Simulation summary

Cs2RbMnO4 [Imm2], (100) surface, 15.7 Å film by r²SCAN+rVV10 → ionization energy 3.06 eV
Hf2CN4 [P-3m1], (11-20) surface, 7.0 Å film by HISS+SOC → ionization energy 6.05 eV
BiSeBr (bismuth selenide bromide), As on the Se site in a sheet, substituted fraction x = 1/12 by HISS (remark: doubtful) → ionization energy 6.73 eV
MgBeZnTe₃ [P3m1], (112̄0) surface plane, 6.4 Å thick layer by r²SCAN → ionization energy 5.70 eV
BeCN₂ [I4̄2d], (110) surface plane, 8.1 Å thick layer by r²SCAN → ionization energy 6.81 eV
Mg₃N₂ (trimagnesium dinitride) [R3̄c], (112̄0) surface plane, 5.4 Å thick layer by r²SCAN → ionization energy 2.91 eV
BaTa₂O₆ (barium metatantalate) [C2/m], (110) surface plane, 14.3 Å thick layer by HSE → ionization energy 7.60 eV
CsCNSe [Pnma], (010) surface plane, 6.3 Å thick layer by HSE12 → ionization energy 6.08 eV